Calculations on MgZnO2 [Pna21] with r2SCAN yield an enthalpy of formation of -2.24 eV per atom.

With r2SCAN, we obtain for cubic W₇Zn [Im3̄m] an enthalpy of formation of 0.18 eV per atom.

With r2SCAN, we obtain for orthorhombic Sr₅O₄Te [Cmmm] a total magnetic moment per atom of 0.00 Bohr magnetons per atom.

Calculations on monoclinic HfTe₆ [C2/m] with r2SCAN+D4 yield a shear modulus of 14 GPa and an elastic modulus of 34 GPa.